DFT results

compound & theory & shortest bond from adsorbate Ti to surface N [Å] & shortest bond from adsorbate Ti to surface Ti [Å] & shortest bond from adsorbate N to surface Ti [Å] & shortest bond from adsorbate Cl to surface Ti [Å] & longest Ti-N bond length within the adsorbate [Å] & longest C-N bond length within the adsorbate [Å] \\
\hline
Ti(N(CH3)2)2(NH2)Cl adsorbed on N/Ti-terminated TiN(100) & rev-vdW-DF2 & 1.93 & 2.94 & 2.21 & 2.58 & 2.19 & 1.48 \\